Simulation summary

HSE06-D3(BJ)//r²SCAN+rVV10 gives the reaction [C6H6N]* + HfCl4 → Cl* + [C6H6N]HfCl3 at a full inhibitor layer of aniline (bound by aniline + OH* → C6H6N* + H2O; 4.6 per nm²) on hydroxylated m-HfO₂(1̄11) (2.3 terminal OH/nm², 2.3 bridging OH/nm²) (1.31 nm² of surface per supercell) (remark: not checked against measurements) a ΔE_r for forming the adsorbed products from the non-interacting reactants of -0.48 eV and an overall energy change of reaction from isolated reactants to isolated products of 0.36 eV.

transition-state theory on r²SCAN+rVV10 predicts that the reaction [C4H9S]* + GaMe3 → Me* + [C4H9S]GaMe2 (GaMe3 = trimethylgallium) at a full inhibitor layer of butanethiol (bound by BuSH → C4H9S* + ½ H2; 5.6 per nm²), less one molecule per cell, on bare TiN(100) slab (at a gas pressure of 10 Pa, in a 1.78 nm² simulation cell) (remark: not checked against measurements; from a constrained structure, not a true saddle; the products lie above the transition state; the reference layer relaxed to a lower form; the top may be a constrained point on the way into the layer; with estimated vibrations) has an Arrhenius activation energy of the surface reaction starting from the adsorbed state at 250 °C of 1.06 eV, a log10 of the pre-exponential factor for the reaction from the adsorbed state in s⁻¹ at 250 °C of 12.1, a log10(k/s⁻¹) from the adsorbed state at 250 °C of 1.9 and a lg of the reactive collision probability at the surface at 250 °C of -14.1.

transition-state theory on r²SCAN+rVV10 predicts that pentakis(dimethylamido)tantalum adsorbed on a full inhibitor layer of aniline (bound by aniline → C6H6N* + ½ H2; 2.7 per nm²) on bare (110) face of tungsten (1.48 nm² of surface per supercell) (remark: not checked against measurements; with estimated vibrations) has an Arrhenius activation energy of molecular desorption at 250 °C of 0.91 eV, a log10 of the desorption prefactor of the molecularly adsorbed species in s⁻¹ at 250 °C of 19.6, a 150 °C rate constant for desorption as the intact molecule, as log10(k/s⁻¹) of 8.7, a 250 °C rate constant for desorption as the intact molecule, as log10(k/s⁻¹) of 10.8 and a 350 °C rate constant for desorption as the intact molecule, as log10(k/s⁻¹) of 12.2.

transition-state theory on r²SCAN+rVV10 predicts that the reaction O-[C5H10F3Si]* + HfCl4 → O-HfCl3* + [C5H10F3Si]Cl at a full inhibitor layer of (dimethylamino)dimethyl(3,3,3-trifluoropropyl)silane (bound by SiMe2(C2H4CF3)(NMe2) + H* → SiC5H10F3* + C2H7N; 2.1 per nm²), less one molecule per cell, on a-SiO₂ (4.1 OH/nm²) (at a gas pressure of 10 Pa, in a 1.45 nm² simulation cell) (remark: not checked against measurements; one patch of a glass that a learned potential made; the slab has a lower form; with estimated vibrations) has a log10 of the pre-exponential factor for the reaction from the adsorbed state in s⁻¹ at 250 °C of 13.1 and a log10(k/s⁻¹) from the adsorbed state at 250 °C of 0.1.

r²SCAN+rVV10 gives the reaction MoO2Cl2 → MoO2Cl* + Cl* at a full inhibitor layer of (dimethylamino)trimethylsilane (bound by SiMe3(NMe2) → SiC5H14N* + ½ H2; 2.2 per nm²), less one molecule per cell, on bare (101̄0) face of ruthenium (0.92 nm² of surface per supercell) (remark: r2SCAN+rVV10's magnetism here may be an artefact) a r‡(Mo–Cl) for the reacting atoms of 2.98 Å, a r‡(Mo–Ru) for the reacting atoms of 2.61 Å and a r‡(Cl–Ru) for the reacting atoms of 2.43 Å.